DFT results

GaTa₄C₃ (P6₃/mmc) by PBEsol => formation enthalpy -0.66 eV per atom
Zn₃AgCa₂ (Cm) by r2SCAN => average volume per atom 21.2 Å^3/atom
HfV2O6 (C2/m), (001) surface, on: cation, u: V 2.5 by r2SCAN+U with 2.5 eV on V => E_ads(NH₃) on a metal or metalloid ion -0.92 eV
CuLa₂Te₄ (P2₁) by r2SCAN => formation enthalpy -1.37 eV per atom